Simulation summary

crystal & symmetry & system & theory & remark & result \\
\hline
Ag6RuF12 & R-3 & - & DFT-r2SCAN & - & average volume per atom 15.1 Å3/atom \\
BiSb₃Te₃S₃ & Cm, #8 & mobile holes (h⁺) & r2SCAN + spin-orbit coupling & The undoped crystal's own electrons and holes change the coefficient by 10 μV/K or more up to 10¹⁸ per cm³ at 300 K, up to 10¹⁹ at 600 K and up to 10¹⁹ at 900 K, and the second set's often at heavier doping and lower temperature too. Those values, of which some even have their sign reversed, hang on the gap, and on giving electrons and holes the same relaxation time. r2SCAN usually makes a gap too narrow. HSE06 gives these bands a gap of 0.27 eV & thermopower at 900 K for a doping level of 1e+18 cm⁻³ -3 μV K⁻¹; thermopower at 900 K for a doping level of 1e+19 cm⁻³ 129 μV K⁻¹; thermopower at 900 K for a doping level of 1e+20 cm⁻³ 194 μV K⁻¹; thermopower at 900 K for a doping level of 1e+21 cm⁻³ 90 μV K⁻¹ \\
TlHoS₂ & R-3m, #166 & - & r2SCAN+rVV10 & without LO-TO splitting & top zone-centre optical mode 281 cm-1 \\
KSn₄(PO₄)₃ & R3c, #161 & - & DFT-r2SCAN & - & no 1.816; index of refraction for c-polarized light 1.805 \\